According to DFT (r2SCAN), magnesium diffusion via vacancies in orthorhombic TiSi$_2$ (space group #63) (substituting for Si, with an Si vacancy partner, cell setting a < c < b, rich conditions bounded by the elemental phases or by spontaneous vacancy formation, other compounds neglected) (remark: this method missed its lab check; diffusion in real samples may be far faster) has an activation energy for diffusion including vacancy formation in the titanium-rich limit of 0.80 eV and an activation energy for diffusion including vacancy formation in the silicon-rich limit of 1.50 eV.